compound  symmetry  case  method  optical transition energy (median) [eV]
C1 Hg1 N2  P2₁/c  -1.5% (001) biaxial strain, out-of-plane dimension fixed  r²SCAN+rVV10  6.531